Rb$_3$Gd(BO$_3$)$_2$ [P-3m1] was studied in DFT-r2SCAN, where its NN B–O separation equals 1.39 Å, its NN Gd–O separation equals 2.32 Å and its NN Rb–O separation equals 2.87 Å.